Calculated properties

r2SCAN+rVV10 predicts that alpha-BiI has a mean atoms-in-molecules (AIM) charge on Bi of 0.44 e and a mean atoms-in-molecules (AIM) charge on I of -0.44 e. r2SCAN+rVV10 predicts that Cl2O3Sb2Zn (space group Pnma, orthorhombic) has a mean atoms-in-molecules (AIM) charge on Zn of 1.26 e, a mean atoms-in-molecules (AIM) charge on Sb of 1.98 e, a mean atoms-in-molecules (AIM) charge on O of -1.28 e and a mean atoms-in-molecules (AIM) charge on Cl of -0.68 e. r2SCAN gives Ba2Ca2OSe2F2 (space group I4/mmm) a mean atoms-in-molecules (AIM) charge on Ba of 1.61 e, a mean atoms-in-molecules (AIM) charge on Ca of 1.47 e, a mean atoms-in-molecules (AIM) charge on O of -1.51 e, a mean atoms-in-molecules (AIM) charge on Se of -1.47 e and a mean atoms-in-molecules (AIM) charge on F of -0.86 e. r2SCAN+rVV10 gives BaSrZnAl (space group R3m) a mean atoms-in-molecules (AIM) charge on Ba of 0.85 e, a mean atoms-in-molecules (AIM) charge on Sr of 0.90 e, a mean atoms-in-molecules (AIM) charge on Zn of -1.33 e and a mean atoms-in-molecules (AIM) charge on Al of -0.43 e. r2SCAN+rVV10 predicts that C15H11NO3S (space group P-1, triclinic) has a mean atoms-in-molecules (AIM) charge on C of 0.23 e, a mean atoms-in-molecules (AIM) charge on H of 0.08 e, a mean atoms-in-molecules (AIM) charge on O of -1.19 e, a mean atoms-in-molecules (AIM) charge on N of -1.29 e and a mean atoms-in-molecules (AIM) charge on S of 0.51 e. r2SCAN gives Al2Cu2La (space group I4/mmm, tetragonal) a mean atoms-in-molecules (AIM) charge on La of 1.51 e, a mean atoms-in-molecules (AIM) charge on Cu of -1.70 e and a mean atoms-in-molecules (AIM) charge on Al of 0.94 e. r2SCAN gives Al10Mn2Y (space group Cmcm, orthorhombic) a mean atoms-in-molecules (AIM) charge on Y of 1.57 e, a mean atoms-in-molecules (AIM) charge on Mn of -2.06 e and a mean atoms-in-molecules (AIM) charge on Al of 0.26 e. r2SCAN gives Mo5Ta (space group P4/mmm, tetragonal) a mean atoms-in-molecules (AIM) charge on Ta of 0.60 e and a mean atoms-in-molecules (AIM) charge on Mo of -0.12 e. r2SCAN predicts that Fe2Ir6Ni (space group P4_2/mnm, tetragonal) has a mean atoms-in-molecules (AIM) charge on Fe of 0.80 e, a mean atoms-in-molecules (AIM) charge on Ni of 0.25 e and a mean atoms-in-molecules (AIM) charge on Ir of -0.31 e. r2SCAN gives CaGe3 (space group I4/mmm, tetragonal) a mean atoms-in-molecules (AIM) charge on Ca of 1.37 e and a mean atoms-in-molecules (AIM) charge on Ge of -0.46 e. r2SCAN predicts that K2O8RbScV2 (space group P-3m1, trigonal) has a mean atoms-in-molecules (AIM) charge on Rb of 0.89 e, a mean atoms-in-molecules (AIM) charge on K of 0.85 e, a mean atoms-in-molecules (AIM) charge on Sc of 2.16 e, a mean atoms-in-molecules (AIM) charge on V of 2.23 e and a mean atoms-in-molecules (AIM) charge on O of -1.15 e. r2SCAN+rVV10 predicts that ordered Hf2Te2.5S0.5 (space group C2/m, monoclinic) has a mean atoms-in-molecules (AIM) charge on Hf of 1.66 e, a mean atoms-in-molecules (AIM) charge on Te of -0.94 e and a mean atoms-in-molecules (AIM) charge on S of -1.96 e. r2SCAN+rVV10 gives Ba3TaP3O (space group Pnma) a mean atoms-in-molecules (AIM) charge on Ba of 1.42 e, a mean atoms-in-molecules (AIM) charge on Ta of 1.85 e, a mean atoms-in-molecules (AIM) charge on P of -1.60 e and a mean atoms-in-molecules (AIM) charge on O of -1.30 e. r2SCAN gives Hf3Ag2In3 (space group Immm) a mean atoms-in-molecules (AIM) charge on Hf of 0.96 e, a mean atoms-in-molecules (AIM) charge on Ag of -0.71 e and a mean atoms-in-molecules (AIM) charge on In of -0.49 e. r2SCAN predicts that GaIr2Ni (space group P4/mmm, tetragonal) has a mean atoms-in-molecules (AIM) charge on Ir of -0.63 e, a mean atoms-in-molecules (AIM) charge on Ni of 0.37 e and a mean atoms-in-molecules (AIM) charge on Ga of 0.89 e. r2SCAN predicts that Ca5Ga (space group P4/mmm, tetragonal) has a mean atoms-in-molecules (AIM) charge on Ca of 0.42 e and a mean atoms-in-molecules (AIM) charge on Ga of -2.09 e. r2SCAN predicts that B3NbTi (space group Cmcm, orthorhombic) has a mean atoms-in-molecules (AIM) charge on Ti of 1.54 e, a mean atoms-in-molecules (AIM) charge on Nb of 1.05 e and a mean atoms-in-molecules (AIM) charge on B of -0.86 e. r2SCAN predicts that Au2Mg4Pt (space group R-3m, rhombohedral) has a mean atoms-in-molecules (AIM) charge on Mg of 1.58 e, a mean atoms-in-molecules (AIM) charge on Pt of -1.94 e and a mean atoms-in-molecules (AIM) charge on Au of -2.20 e. r2SCAN predicts that CaNi9Sr2 (space group R-3m, rhombohedral) has a mean atoms-in-molecules (AIM) charge on Sr of 1.18 e, a mean atoms-in-molecules (AIM) charge on Ca of 1.36 e and a mean atoms-in-molecules (AIM) charge on Ni of -0.41 e. r2SCAN gives AgGa14Mg (space group P4/mmm, tetragonal) a mean atoms-in-molecules (AIM) charge on Mg of 1.56 e, a mean atoms-in-molecules (AIM) charge on Ag of -0.19 e and a mean atoms-in-molecules (AIM) charge on Ga of -0.10 e. r2SCAN predicts that CTaV3 (space group Pnma, orthorhombic) has a mean atoms-in-molecules (AIM) charge on Ta of 0.47 e, a mean atoms-in-molecules (AIM) charge on V of 0.48 e and a mean atoms-in-molecules (AIM) charge on C of -1.90 e. r2SCAN gives Ni4ScTi3 (space group R-3m, rhombohedral) a mean atoms-in-molecules (AIM) charge on Sc of 1.51 e, a mean atoms-in-molecules (AIM) charge on Ti of 1.32 e and a mean atoms-in-molecules (AIM) charge on Ni of -1.37 e. r2SCAN gives Sr2Pd3Al4Ge (space group P-4m2) a mean atoms-in-molecules (AIM) charge on Sr of 1.37 e, a mean atoms-in-molecules (AIM) charge on Pd of -2.22 e, a mean atoms-in-molecules (AIM) charge on Al of 1.36 e and a mean atoms-in-molecules (AIM) charge on Ge of -1.51 e. r2SCAN predicts that Hf3NbRu2 (space group P4/mmm) has a mean atoms-in-molecules (AIM) charge on Hf of 1.28 e, a mean atoms-in-molecules (AIM) charge on Nb of -0.57 e and a mean atoms-in-molecules (AIM) charge on Ru of -1.64 e.